## antipolar ZrO$_2$ (orthorhombic, Pbca, No. 61) with site occupancies of 12.5% Nb (cation) and 6.25% N (anion), fully relaxed, single Zr$_{28}$Nb$_4$O$_{60}$N$_4$ SQS
r2SCAN+rVV10 results
Nb effective coordination number: 6.6
average bond length l$_{av}$ of Nb: 2.077 angstrom
Zr effective coordination number: 6.8
average bond length l$_{av}$ of Zr: 2.150 angstrom
N effective coordination number: 3.8
average bond length l$_{av}$ of N: 2.104 angstrom

## (Nb, N)-codoped Pbcn HfO$_2$ with 6.25% of the cations replaced by Nb and 3.12% of the anions by N, fully relaxed, single Hf$_{30}$Nb$_2$O$_{62}$N$_2$ SQS
r2SCAN+rVV10 results
Nb effective coordination number: 5.1
average bond length l$_{av}$ of Nb: 1.986 angstrom
Hf effective coordination number: 5.8
average bond length l$_{av}$ of Hf: 2.082 angstrom
O effective coordination number: 2.9
average bond length l$_{av}$ of O: 2.079 angstrom